trigonal BeTe (P-3m1, no. 164) by GLLB-SC (remark: doubtful) => mean electron effective mass 0.37 m_e
triclinic C6H14P4O4Te2 (P-1, no. 2), +2.4% biaxial strain in the (001) plane, other dimensions held by rVV10 => mean electron effective mass 1.01 m_e
monoclinic Be2F3I (Cm, no. 8) by r2SCAN+D3(BJ) => mean electron effective mass 0.48 m_e
monoclinic ScOBr (C2/m, no. 12) by DFT-LDA => mean electron effective mass 2.79 m_e
monoclinic HgAlInS2Te2 (C2, no. 5) by DFT-LDA => mean electron effective mass 0.13 m_e
monoclinic Ta2NbSbO10 (Cm, no. 8) by SCAN (remark: doubtful) => mean electron effective mass 0.73 m_e
rhombohedral Hf3Si3N8 (R3, no. 146) by DFT (PBEsol) (remark: doubtful) => mean electron effective mass 1.03 m_e
Ba2Lu2O5 (P4/mmm) by mBJ => mean electron effective mass 0.79 m_e
BaSr2CaHf2Ti2O12 (R3m) by DFT (r2SCAN) (remark: doubtful: the result may have an error that comes from the set-up or the analysis) => mean electron effective mass 0.98 m_e
rhombohedral CdS (R3m, no. 160), at 4.5 GPa by DFT (r2SCAN) => mean electron effective mass 0.16 m_e; vs observed: CdS (P63mc) at ambient pressure: electron mass 0.2 m_e (300 K)
orthorhombic ordered Cd0.5Hg0.5S (Pna2_1, no. 33), -0.75% biaxial strain in the (001) plane by r2SCAN+SOC => mean electron effective mass 0.09 m_e
rhombohedral Li2HCl (R-3m, no. 166) by WC => mean electron effective mass 0.46 m_e
monoclinic AlBNP (C2/m, no. 12) by MN15-L => mean electron effective mass 0.54 m_e
Li2BeSi (F-43m) by DFT (r2SCAN) => mean electron effective mass 0.41 m_e
NbSe2Cl2, two-dimensional crystal, -2% uniaxial strain in its plane, at right angles to a shortest lattice vector by DFT (r2SCAN) => mean electron effective mass 1.21 m_e
triclinic C4H20B4I2N2O6 (P-1, no. 2), at 3 GPa by r2SCAN+D3(BJ)-ATM+SOC (remark: doubtful) => mean electron effective mass 8.02 m_e